Computed values

tetragonal Cd2OSe (P4/nmm) was studied in HSE06 hybrid DFT, where its calculated smallest direct gap equals 0.949 eV.